Calculated properties

Crystal, Space group, System, Method, Remark, Result
Hf3NbMo2N6, R3, -, optB88-vdW, -, average DOS within approximately ±0.4 eV of the Fermi level 0.292 states/eV per atom
ErZn, -, "(110)-oriented slab, ca. 7 Å thick, outermost erbium exchanged for lanthanum", PBEsol, -, avg. NN distance r_NN 3.002 Å; thickness t measured between outermost atomic centres 5.233 Å; first-neighbor distance from a substitutional site to the film's host atoms 3.045 Å
monoclinic Cd4HgO5, C2/m, "Cl incorporated on the O sublattice (next to 6 Cd), on 1 of 15 sublattice sites", HSE06, doubtful: it includes the strain energy of another functional's geometry, substitution energy E_sub 1.08 eV
tetragonal Au3Ba2BiSn4, P-4m2, "neutral Ba interstitial, 30 atoms per supercell, pure elements as reference", SG4, doubtful: it includes the strain energy of another functional's geometry, defect formation enthalpy ΔH_f 0.26 eV